DFT results

DFT (r2SCAN) gives monoclinic Ag₃MgSn(101̄) (space group P2₁/m) a γ_surf of 0.70 J/m2.
DFT (r2SCAN) predicts that orthorhombic CdMg₂Se₃ (space group Cmc2₁) has a volume per atom of 27.0 Å³ per atom.
r2SCAN+rVV10 gives triclinic Cl₂PdTe (space group P1̄) a volume per atom of 24.2 Å³ per atom.
HSE06+D3 gives monoclinic AsGe₂Hg₂P₃ (space group C2) a magnetic moment per atom of 0.00 μB/atom.
DFT (r2SCAN) predicts that monoclinic InS₃Sc₆(103̄) (space group P2₁/m) has a vacuum work function of 3.44 eV.
DD-RSH-CAM with spin-orbit coupling gives CuMg2InS4 (space group I-42m) a calculated lowest direct band-to-band transition energy minus band gap in DD-RSH-CAM of 0.00 eV.
r2SCAN with independent particles and HSE06's gap, at long wavelengths gives monoclinic B₂KO₆Sb (space group Cc) (gap: HSE06, wavelength: 589, thickness: 500) a static refractive index in the independent-particle approximation of 1.67 and a long-wavelength birefringence in the independent-particle approximation of 0.082.
r2SCAN+rVV10 predicts that tetragonal GeTe₄Zn₂ (space group I4̄2m) has an E_form of -0.31 eV per atom.
HSE06+D3 predicts that InSb3S6 (space group R3m) has an E_form of -0.34 eV per atom.
hybrid DFT (HSE06) gives Dy2O3 (space group P-3m1) (remark: 4f levels left out) a calculated band gap E_g of 5.77 eV. In the lab, Dy2O3 (Ia-3) shows a band gap of 4.9 eV.
DFT (r2SCAN) gives hexagonal GaMg₂ (space group P6̄2c) a volumetric mass density of 3.33 g/cc, a ΔE vs. competing phases of -3 meV atom⁻¹, an E_coh of 2.24 eV per atom and a total density of states (TDOS) at E_F of 0.29 per eV per atom. When GaMg2 (P-62c) is measured, the density is 3.25 g/cm³ (single crystal, X-ray density).
Boltzmann equation in r2SCAN, with Hg's mass set to 112.4 predicts that orthorhombic HgMg₃S₄ (space group Pmn2₁) (temperature: 300, mass of: Hg, mass: 112.4) has a Tr(κ_ph)/3 at T = 300 K from the phonon Boltzmann equation at the r2SCAN level, with one atomic species assigned a different mass of 4.42 W/(m·K), a r2SCAN Boltzmann-transport lattice thermal conductivity κ_l along the best-conducting direction at 300 K after mass substitution on one element of 4.77 W/(m·K), a lattice thermal conductivity along the least conductive direction at 300 K (BTE, r2SCAN, one element's atomic mass modified) of 3.79 W/(m·K), a κ_L,max/κ_L,min at 300 K (r²SCAN, BTE, mass of one element modified) of 1.26, an isotopically pure average lattice thermal conductivity at 300 K (r2SCAN, BTE, one element's mass changed) of 4.51 W/(m·K) and a mean relative phonon linewidth at 300 K (BTE, r2SCAN, one element's mass changed) of 1.77 %.
hybrid DFT (HSE06) gives Ruddlesden-Popper distrontium titanate (space group I4/mmm) a lattice contribution to the thermal conductivity at 300 K, maximum over all directions (Boltzmann transport, HSE06) of 6.25 W/(m·K).
phonons at Γ and the response to a field (r2SCAN) predicts that monoclinic AlGa₂Te₃ (space group C2/m) (temperature: 600, bands: hse06, carriers: holes, doping: 19) has a relative permittivity ε_r (static, AMSET input) of 9.2 and an effective polar optical phonon energy ħω_po of 24 meV.
DD-r2SCANH with spin-orbit coupling gives orthorhombic Ga₂MgN₄Sn (space group Pmn2₁) a calculated band gap E_g of 3.01 eV.
DFT (r2SCAN) gives Ti2ZnB2 (space group Cmmm) a volumetric mass density of 5.45 g/cc, a ΔE vs. competing phases of 8 meV atom⁻¹, an E_coh of 5.40 eV per atom and a total density of states (TDOS) at E_F of 0.28 per eV per atom.
r2SCAN+rVV10 predicts that orthorhombic Ba₅In₂Sb₆ (space group Pbam) has an incompressibility of 34 GPa.
r2SCAN+rVV10 gives rhombohedral In₆O₁₂Te(0001) (space group R3̄) a VBM depth below vacuum of 7.21 eV.
DFT (r2SCAN) predicts that orthorhombic LS2 (Li₂Si₂O₅) (space group Ccc2) has a κ_L along the highest-κ direction at 300 K (r2SCAN, BTE) of 11.13 W/(m·K).
DFT (r2SCAN) gives trigonal CuS₈Zr₄(0001) (space group P3m1) a γ_surf of 0.15 J/m2.
G₀W₀@r2SCAN (with r2SCAN's spin-orbit coupling added) predicts that rhombohedral Ba₂FN (space group R3̄m) has a calculated G0W0+SOC direct band gap of 2.18 eV and a calculated energy of the minimum direct gap above E_g in G₀W₀ with SO coupling of 0.00 eV.
DFT (r2SCAN) predicts that monoclinic Al₂B₂Co₃ (space group P2/m) has an intermediate-to-maximum principal plasma frequency ratio of 0.80, a total solar absorptance of a smooth, flat surface of 51 %, a T_vis (daylight, 10 nm thick film) of 31 %, a −Re(ε)/Im(ε) at a wavelength of 532 nm of 0.00, a spectral reflectance at 532 nm of 43 % and an absolute reflectance anisotropy between polarizations at 532 nm of 4 points.
DFT (r2SCAN) predicts that Y3Bi2Te (space group Immm) has a bulk resistivity at room temperature of 23.6 micro-ohm cm.
DFT (r2SCAN) gives orthorhombic O₈Sc₂V₃ (space group Cmc2₁) an incompressibility of 170 GPa.